Computed values

Formula & Space group & Case & measured & Functional & Calculated band-gap energy [eV] \\
\hline
Pd & Fm-3m & +1% uniaxial strain along [111] & unstrained Pd (Fm-3m): band gap 0 eV (a metal, no gap) & PBE & 0.00 \\
ScAlO3 & Cm & - & - & PBEsol & 4.32 \\
CaS$_{3}$Ti & P4mm, no. 99 & - & - & MS2 & 0.50 \\
B$_{2}$NP & P3m1, no. 156 & under 3 GPa & - & PBE+D3(BJ) & 0.00 \\
Al$_{3}$NiPt & P3m1, no. 156 & under 16 GPa & - & PBEsol & 0.00 \\
O$_{6}$SiSnZn$_{2}$ & R3, no. 146 & (11$\bar{2}$0)-plane biaxial strain: +3% & - & HSE06@PBE & 3.53 \\
Hf$_{2}$Mo$_{3}$N$_{6}$W & P3m1, no. 156 & biaxially strained by -2.25% in the (0001) plane, cell otherwise fixed & - & PBEsol & 0.00 \\
Cd$_{3}$SeTe$_{2}$ & Imm2, no. 44 & (010)-plane biaxial strain: +0.75% & - & HSE06@PBE & 1.21 \\